- the gas-phase abstraction Ga(C2H5)3 + H → Ga(C2H4)(C2H5)2 + H2: ωB97M-V//ωB97X-D3(BJ) (remark: this method missed its lab check on activation energies) enthalpy of activation at 298 K (doublet pathway, from separated reactants) 18.6 kJ/mol
- gas-phase reaction Ru(chd)(CO)2 + B(OH)(OSiH3)2 → RuH(OB(OSiH3)2)(chd)(CO)2, second reactant: a molecular model of boron's hydroxyl; surface modeled: silica; chd: 1,3-cyclohexadiene: r²SCAN-D4//ωB97X-D3(BJ) (remark: not checked against measurements) enthalpy barrier at 298 K with respect to the free reactants on the singlet potential energy surface 65.8 kJ/mol
- gas-phase formation of Ga(CH3)2Cl and SiCl3CH3 from Ga(CH3)3 and SiCl4 via ligand exchange: ωB97M-V//ωB97X-D3(BJ) (remark: not checked against measurements) enthalpy barrier at 298 K with respect to the free reactants on the singlet potential energy surface 102.0 kJ/mol
- gas-phase insertion reaction of SiF2 with BCl3 giving BCl2SiClF2: ωB97M-V//ωB97X-D3(BJ) (remark: this method missed its lab check on activation energies) enthalpy barrier at 298 K with respect to the free reactants on the singlet potential energy surface 17.8 kJ/mol
- gas-phase reaction P(NHtBu)3 → P(NH2)(NHtBu)2 + Me2C=CH2: ωB97M(2)//PBE0-D3(BJ) (remark: not checked against measurements) ΔH^‡(298 K), single step 285.8 kJ/mol
- gas-phase formation of SiHCl2I and AlHI2 from SiH2Cl2 and AlI3 via ligand exchange: CCSD(T)//ωB97X-D3(BJ) (remark: not checked against measurements; its basis overbinds saddles with such heavy atoms, so the barrier is probably too low) enthalpy barrier at 298 K with respect to the free reactants on the singlet potential energy surface 78.5 kJ/mol
- the gas-phase reaction PF3 + NH3 → PF2(NH2) + HF: ωB97M-V//PBE0-D3(BJ) (remark: not checked against measurements; the barrier from the reactants' complex may be much higher) enthalpy of activation at 298 K (one step, relative to separated reactants) 109.4 kJ/mol, GTS − ΣG(separated reactants) at 298 K and 1 bar, one step 152 kJ/mol, GTS − ΣG(separated reactants) at 500 K and 1 bar, one step 182 kJ/mol, GTS − ΣG(separated reactants) at 700 K and 1 bar, one step 210 kJ/mol
- gas-phase reaction ZnCl(O2CH) → ZnHCl + CO2: ωB97M(2)//PBE0-D3(BJ) (remark: not checked against measurements) ΔH^‡(298 K), single step 151.7 kJ/mol